First-principles data

Formula & Case & Theory & Remark & Decadic logarithm of K$_{eq}$ at 25 °C \\
\hline
the aqueous equilibrium [Mo(OH)4(H2O)2] + H4SiO4 ⇌ [Mo(H3SiO4)(OH)3(H2O)] + 2 H2O & ligand, in any protonation state: silicate & PBE0-D3(BJ)/SMD//B3LYP-D4 with 12 explicit outer waters & not checked against measurements, and ωB97M-V/SMD's mean absolute error on binding constants is 2.5 log units & 1.9 \\
ligand exchange [Hf(C$_3$H$_2$O$_4$)(OH)$_4$]²⁻ + C$_3$H$_4$O$_4$ → [Hf(C$_3$H$_2$O$_4$)$_2$(OH)$_2$]²⁻ + 2 H$_2$O in water & ligand, in any protonation state: malonate & LC-ωPBE-D3(BJ)/SMD//B3LYP-D4 with no outer waters & not checked against measurements, and ωB97M-V/SMD's mean absolute error on binding constants is 9.3 log units & 15.9 \\
reaction [Hf(OH)$_2$(H$_2$O)$_6$]²⁺ + C$_2$H$_4$O$_3$ ⇌ [Hf(C$_2$H$_2$O$_3$)(H$_2$O)$_6$]²⁺ + 2 H$_2$O in aqueous solution & ligand, in any protonation state: glycolate & PBE0-D3(BJ)/SMD//B3LYP-D4 with no outer waters & not checked against measurements, and ωB97M-V/SMD's mean absolute error on binding constants is 9.3 log units & 6.7 \\
complexation of aqueous [Zr(OH)$_4$(H$_2$O)$_2$] by C$_7$H$_6$O$_2$ to form [Zr(C$_7$H$_5$O$_2$)(OH)$_3$(H$_2$O)$_2$] with loss of H$_2$O & ligand, in any protonation state: benzoate & r²SCAN-D4/SMD//B3LYP-D4 with 12 explicit outer waters & not checked against measurements, and ωB97M-V/SMD's mean absolute error on binding constants is 2.5 log units & 3.1 \\
formation of [VO(C$_6$H$_4$O$_2$)(OH)$_2$(H$_2$O)]⁻ from [VO$_2$(OH)$_2$]⁻ and C$_6$H$_6$O$_2$ in water & ligand, in any protonation state: catecholate & ωB97M-V/C-PCM//B3LYP-D4 with no outer waters & not checked against measurements, and ωB97M-V/SMD's mean absolute error on binding constants is 9.3 log units & -2.6 \\
formation of [Si(C$_9$H$_6$NO)(OH)$_4$]⁻ from [SiO(OH)$_3$]⁻ and C$_9$H$_7$NO in water & ligand, in any protonation state: 8-hydroxyquinolinate & ωB97M-V/C-PCM//B3LYP-D4 with no outer waters & not checked against measurements, and ωB97M-V/SMD's mean absolute error on binding constants is 9.3 log units & -2.1 \\
complexation of aqueous [Hf(OH)$_4$(H$_2$O)$_2$] by C$_7$H$_6$O$_2$ to form [Hf(C$_7$H$_5$O$_2$)(OH)$_3$(H$_2$O)$_2$] with loss of H$_2$O & ligand, in any protonation state: benzoate & PBE0-D3(BJ)/SMD//B3LYP-D4 with 12 explicit outer waters & not checked against measurements, and ωB97M-V/SMD's mean absolute error on binding constants is 2.5 log units & 5.4 \\
complexation of aqueous [Pt(OH)$_4$(H$_2$O)$_2$] by C$_6$H$_5$N$_3$ to form [Pt(C$_6$H$_5$N$_3$)(OH)$_4$(H$_2$O)] with loss of H$_2$O & ligand, in any protonation state: benzotriazole & r²SCAN-D4/SMD//B3LYP-D4 with no outer waters & not checked against measurements, and ωB97M-V/SMD's mean absolute error on binding constants is 9.3 log units & 7.2 \\